According to r2SCAN on r2SCAN+rVV10 geometries, a C atom (bonded to H and 2 O) of intact adsorbed HCOOH on a-HfO2 (6.7 F/nm²) (adsorbed at a surface density of 0.84 × 10¹⁴ per cm²) (remark: one small patch, and a learned potential made the glass; the surface is metastable, as it has a lower form; at best metastable, as a reacted form is lower; a bond of the surface opens; less sure, as electrons probably drifted into a level that the hole pulls down) has a Bader charge of C (with the core hole, counting its charge) of 0.48 e and an adsorbate's gain of Bader electrons with the core hole (which overstates the charge transfer) of 0.46.

At the HSE level, the P-vacancy pair (PGe–VGe) in zinc-blende SiGe (atomically ordered alloy, net magnetization 0 μB/cell (q = +1), 1 μB/cell (q = 0), metastable structure at q = 0) (remark: the same atoms are lower as another defect) shows a transition level above valence band (+1/0) of 0.15 eV and a transition level below conduction band (+1/0) of 0.94 eV.

At the r2SCAN+rVV10 level, an F atom (bonded to Mo; F-Mo 1.81 Å; one of 2 alike) of intact adsorbed MoF6 on clean β-Ga2O3(010) surface (adsorbed at a surface density of 0.73 × 10¹⁴ per cm²) (remark: the surface is metastable, as it has a lower form; partly dissociated, with a bond stretched by over 18%; at best metastable, as a reacted form is lower; a bond of the surface opens) shows a height above the adsorbate-free surface's top heavy atom of 2.4 Å.

According to HISS, a N-on-B antisite defect (NB) in c-boron nitride (spin magnetic moments of 0 and 1 μB in charge states +2 and +1, respectively) (remark: this method missed its lab check) has a transition level above valence band (+2/+1) of 1.83 eV and a transition level below conduction band (+2/+1) of 4.82 eV.

According to HISS, N_O defect near the interface between amorphous Al2O3 and the amorphous InGaZn4O7 beneath it (layer: amorphous Al2O3, distance from interface 1: 0.8 Å, bonded atoms: 2 Al + 1 Zn) (remark: one site in one model; the same calculation in HSE06 missed its lab check) has a transition level above valence band of amorphous InGaZn4O7 (0/-1) of 2.91 eV.

At the HSE level, a Si dangling bond with three Si back-bonds in the near-interface region of Si(001) covered by HfO2 (0.6 Å into the Si from interface 1, the upper (001) face of Si against HfO2, total charge +1, reaction: Si-H → bare Si + H in a nearby bond) (remark: one path at one site in one model; this method missed its lab check) shows a reverse barrier of 0.97 eV.

According to rev-vdW-DF2, a stack of α-In2Se3-type In2S3 (fourfold side down), α-In2Se3-type In2S3 (fourfold side down) and α-In2Se3-type In2S3 (fourfold side up) (bottom to top) in AbBcA BcCaB CbAaC stacking (stacking listed bottom to top, anions in uppercase) (remark: not checked against measurements; rough, as the gap is nearly or fully closed; this method probably binds layers somewhat too strongly) has an interlayer binding energy (per interface) of 16.70 meV/Å².

According to ωB97M-V/SMD//B3LYP-D4, the aqueous cleavage of the Si-N bond of Si(OH)F2-NHSiH3 (a cluster model of silicon nitride) by HF with HCl (3 further explicit waters, etchant at 1 mol/L, its parts already together, an alternative to the lowest path found, associative path) (remark: this method missed its lab check; rough, as a constrained structure stands in for a saddle; ωB97M-V's Si-N barriers are far below those from measured etch rates) has a Gibbs energy barrier at 25 °C (largest rise from the reactants or any minimum reached first) of 51.6 kJ/mol.